When a 2D form of Sn₄Se₃Te (+1.5% biaxial strain in its plane) is calculated with HSE12s, the electron affinity is 3.30 eV.
When a 2D form of Ge₂Bi₂Se₅ (+0.5% biaxial strain in its plane) is calculated with DFT-PBEsol, the electron affinity is 4.95 eV.
When a sheet of SnInBiTe4 is calculated with DFT-PBEsol (remark: doubtful), the electron affinity is 4.88 eV.
We ran DFT-HSE06 on a 2D form of ZrSnSSe₃ and found that its electron affinity is 5.91 eV.
We ran DFT-PBEsol on a 2D form of BiOI (+0.75% biaxial strain in its plane) and found that its electron affinity is 4.86 eV.
We ran DFT-PBEsol on a 2D form of GaB₃N₂P₂ (-1% uniaxial strain in its plane, at right angles to a shortest lattice vector) and found that its electron affinity is 3.68 eV.
When a sheet of Ge2SeTe is calculated with vdW-DF-cx (remark: doubtful), the electron affinity is 3.61 eV.
We ran SOGGA on a 2D form of NpSeO₅ and found that its electron affinity is 5.41 eV.
We ran revTPSS on a sheet of WMoS3Se (-1% uniaxial strain in its plane, at right angles to a shortest lattice vector) (remark: doubtful) and found that its electron affinity is 4.17 eV.
When a 2D form of NbSe₂Cl₂ (+2% uniaxial strain in its plane, at right angles to a shortest lattice vector, other dimensions held) is calculated with DFT-r2SCAN, the electron affinity is 4.16 eV.
When a 2D form of WSSe is calculated with r2SCAN+rVV10 (remark: doubtful), the electron affinity is 4.16 eV.
When a 2D form of GeBiSbTe₄ is calculated with DFT-r2SCAN (remark: doubtful), the electron affinity is 4.78 eV.